DFT results

Task: estimate the DFT-r2SCAN result for cubic Co<sub>4</sub>MoHf (F-43m).
Answer: density of states within about 0.2 eV of the Fermi energy 1.582 states/eV per atom, ħω_p (directional average) 3.045 eV and directionally averaged resistivity–mean free path product 9.733 10⁻¹⁶ Ω m²

Task: estimate the DFT-r2SCAN result for cubic strontium lutetium oxide (SrLu<sub>2</sub>O<sub>4</sub>) (Fd-3m).
Answer: lowest zone-center optical phonon frequency (negative if imaginary) 80.76 cm^-1, average high-frequency dielectric constant 3.603, long-wavelength refractive index n<sub>∞</sub> averaged over polarisation directions 1.898 and birefringence (n<sub>e</sub> − n<sub>o</sub>) 0.000